With r²SCAN, we obtain for Y2Fe3Ir2B4 (Fmmm) a main component Vzz of the EFG tensor at Ir of 21.1 ×10²¹ V/m², an EFG asymmetry parameter η at the Ir site of 0.01, an abs(CQ) for Ir of 416 MHz and a highest NQR transition frequency for Ir of 208 MHz.
With r²SCAN, we obtain for monoclinic Mg2In6Sn intermetallic (C2/m) a hull distance of 81 meV per atom.
Calculations on a Mn_i center in monoclinic silver(I) permanganate (P21/c) (Δμ from equilibrium with the host's decomposition products) with r2SCAN with HSE06 band edges yield a formation energy E_f of the defect with charge +2 for a Fermi level at the top of the valence band of 1.00 eV, a formation energy E_f of the defect with charge +1 for a Fermi level at the top of the valence band of 1.61 eV, a formation energy E_f of the defect with charge 0 for a Fermi level at the top of the valence band of 2.58 eV and a formation energy E_f of the defect with charge -1 for a Fermi level at the top of the valence band of 4.57 eV.
Calculations on Y on Ba's site in Ba2NH (R-3m) (in the growth that favours it most) with r2SCAN with HSE06 band edges (remark: further charges may be stable) yield a formation energy E_f of the defect with charge +1 for a Fermi level at the top of the valence band of -0.65 eV and a formation energy E_f of the defect with charge 0 for a Fermi level at the top of the valence band of 1.33 eV.
With HSE, we obtain for a random substitutional alloy of CdSnxSi1−xP2 (x = 0.367) (I-42d) a calculated bowing parameter b of the energy gap of 0.18 eV.
With HSE06 + SOC, we obtain for p-type transport in rhombohedral Sb2TeSe2 (R-3m) a Seebeck coefficient α for a doping density of 1e+18/cm³ at 900 K of 27 uV/K.
Calculations on monoclinic manganese titanium selenide Mn2TiSe4 (Cm) with r²SCAN yield a one-dimensional r.m.s. amplitude of vibration of manganese atoms at 298 K of 0.112 Å, a one-dimensional r.m.s. amplitude of vibration of titanium atoms at 298 K of 0.109 Å and a one-dimensional r.m.s. amplitude of vibration of selenium atoms at 298 K of 0.093 Å.
With r²SCAN, we obtain for monoclinic Y2AuAl2 intermetallic (C2/m) a main component Vzz of the EFG tensor at Au of 18.2 ×10²¹ V/m², an EFG asymmetry parameter η at the Au site of 0.10, an abs(CQ) for Au of 241 MHz and a highest NQR transition frequency for Au of 121 MHz.